Computed values

DFT-PBEsol run on Ge3 Na2 P3 (space group P-1), magnesium on the sodium site (12-fold site), 1/8 substitution finished: ΔE_sub = 1.1 eV
DFT-r2SCAN run on dinickel germanide (Ni2Ge) (space group P63/mmc), cobalt on the nickel site (14-fold site), 1/24 substitution finished: ΔE_sub = 0.5 eV
r2SCAN+rVV10 run on Fe1 In8 La2 (space group P4/mmm), nickel on the iron site, 1/4 substitution (remark: not the ground state) finished: ΔE_sub = -1.0 eV
MS-B86bl run on FePdAl2 (space group P4/mmm), Zn substituting for Al, 1 in 16 (remark: doubtful: it includes the strain energy of another functional's geometry) finished: ΔE_sub = 1.2 eV
MACE-MPA-0 (machine-learned potential) run on Co1 Cu1 In1 Nb1 (space group F-43m), ruthenium on the cobalt site, 1/8 substitution finished: ΔE_sub = 0.0 eV
PET-OMat-S+D3(BJ) (machine-learned potential) run on tetragonal hafnium(IV) oxide, erbium on the hafnium site, 1/8 substitution finished: ΔE_sub = 2.0 eV
WC run on CaCu2Zn9 (space group P6/mmm), Al substituting for Zn (8-fold site), 1 in 27 (remark: doubtful: it includes the strain energy of another functional's geometry) finished: ΔE_sub = -0.3 eV
DFT-r2SCAN run on Yb2SnGe2 (space group P4/mbm), Si substituting for Ge, 1 in 12 finished: ΔE_sub = 0.2 eV
AM05 run on Mo2 O9 Zn3 (space group P21/m), sulfur on the oxygen site (site 5 of 7), 1/36 substitution (remark: doubtful: it includes the strain energy of another functional's geometry) finished: ΔE_sub = 2.6 eV
DFT-r2SCAN run on barium yttrium oxide (BaY2O4) (space group Cmcm), actinium on the barium site, 1/4 substitution finished: ΔE_sub = 0.0 eV
optPBE-vdW run on Ga6 Rh4 Y1 (space group P-6m2), cobalt on the rhodium site (10-fold site), 1/12 substitution (remark: doubtful: it includes the strain energy of another functional's geometry) finished: ΔE_sub = 1.0 eV
r2SCAN+rVV10 run on BeZnTe2 (space group Cm), Al substituting for Zn (site 2 of 2), 1 in 8 finished: ΔE_sub = 1.7 eV
vdW-DF2 run on titanium(II) oxide (TiO) (space group P-62m), lanthanum on the titanium site (6-fold site), 1/18 substitution (remark: doubtful: it includes the strain energy of another functional's geometry) finished: ΔE_sub = 1.8 eV
DFT-HSE06 run on hexagonal hafnium diboride, tantalum on the hafnium site, 1/8 substitution finished: ΔE_sub = 1.0 eV
DFT-PBEsol run on Al3 Ga1 In2 P6 (space group Pm), germanium on the indium site (site 2 of 2), 1/4 substitution finished: ΔE_sub = 1.0 eV
r2SCAN+SOC run on Co1 Rh2 Sc4 Zn1 (space group R-3m), titanium on the scandium site (next to 1 Co, 4 Rh, 6 Sc and 3 Zn), 1/16 substitution finished: ΔE_sub = 0.4 eV